DFT results

Crystal & System & Theory & Result \\
\hline
gaseous MgCp(SiMe3) & - & PBE0-D3(BJ) & Mg-L bond length (L bound through C) 2.331 Å; Mg-L bond length (L bound through Si) 2.581 Å; intrinsic atomic orbital (IAO) charge of the central Mg atom 1.35 e; central-atom Mg charge from Bader charge analysis 1.50 e \\
gaseous Mg(vinyl)Cl⁺ & doublet, cation of: chloro(vinyl)magnesium & ωB97X-D3(BJ) & distance between the central Mg atom and a coordinating C atom 2.222 Å; magnesium–chlorine distance 2.125 Å; C–Mg–Cl angle 171 ° \\
gaseous MgCpH & - & PBE0-D3(BJ) & Mg-L bond length (L bound through C) 2.318 Å; Mg-L bond length (L bound through H) 1.696 Å; intrinsic atomic orbital (IAO) charge of the central Mg atom 1.46 e; central-atom Mg charge from Bader charge analysis 1.60 e \\
gaseous MgCp(NiPr2) & - & PBE0-D3(BJ) & Mg-L bond length (L bound through C) 2.318 Å; Mg-L bond length (L bound through N) 1.916 Å; intrinsic atomic orbital (IAO) charge of the central Mg atom 1.67 e; central-atom Mg charge from Bader charge analysis 1.69 e \\
gaseous MgEt2 & name: diethylmagnesium & ωB97X-D3(BJ) & distance between the central Mg atom and a coordinating C atom 2.096 Å; θ_C-Mg-C 179 ° \\